Mo3VS6Se2 (P3m1), neutral O_i, 36-atom cell by r2SCAN+D3(BJ) (remark: doubtful: the cells may differ in a second way, such as a distortion that only some of them made, so their differences needn't come from the stated change) → largest shift of a host atom 1.714 Å
YSiO (R-3m), neutral V_Si, 24-atom cell, from the pure elements by DFT-HSE06 (remark: doubtful: it includes the strain energy of another functional's geometry) → formation energy 2.4 eV
diantimony trisulfide (P21/c), Si_Sb (site 1 of 2), 1 in 16 by rVV10 → net spin moment of the cell 1 μB, largest spin moment on one atom 0.222 μB
Nb4MoSSe9 (R3m), Sb_Se (site 8 of 9), 11.1% Sb by r2SCAN+D3(BJ) (remark: doubtful) → net spin moment of the cell 2.453 μB
LiSr3TaO6 (R-3c), neutral V_Li, 44-atom cell by DFT-PBEsol → net spin moment of the cell 1 μB, largest spin moment on one atom 0.104 μB
Ca2Mg2CuSe5 (Imm2) by DFT (LDA) (remark: doubtful: it includes the strain energy of another functional's geometry) → energy of mixing from Mg4CuSe5 and Ca4CuSe5 in the Immm structure 23.36 meV/atom
Mn2FeSn (F-43m) by DFT-r2SCAN → formation energy 0.1 eV/atom
Cu3Ge (P63/mmc), neutral Cu-on-Ge antisite, 24-atom cell, Cu-rich by DFT (LDA) (remark: doubtful: it includes the strain energy of another functional's geometry) → formation energy 0.2 eV